- neopentane adsorbed on α-cristobalite SiO2(101) with 4.9 single silanols per nm², adsorbed without dissociation, 0.61/nm²: r2SCAN+rVV10 (remark: this method missed its lab check) binding energy to the surface (negative if bound) -0.34 eV